We ran r²SCAN on Ru at the Σ13 (510)[001] symmetric tilt grain boundary in bcc Mo (substituting for Mo 2.2 Å from the boundary plane, one solute atom per 0.76 nm²) (remark: this method missed its lab check) and found that its energy of the segregated solute minus that of the solute on a substitutional site in bulk Mo is -0.40 eV.